harmonic transition-state theory on r²SCAN+rVV10//rev-vdW-DF2 run on CH₃CH* → CH₂CH* + H* on Mo(321) (remark: the same calculation in rev-vdW-DF2 missed its lab check on barriers) finished: log10 of the forward rate constant in s⁻¹ (200 °C) = 11.8, log10 of the forward rate constant in s⁻¹ (300 °C) = 12.0, log10 of the forward rate constant in s⁻¹ (400 °C) = 12.2, log10 of the backward rate constant in s⁻¹ (300 °C, per site at unit coverages) = 3.1